DFT results

When Cu3VSe2S2 (Cmm2, #35) (+2.4% biaxial strain parallel to (010)) is calculated with HSE06, the calculated smallest direct gap is 2.138 eV.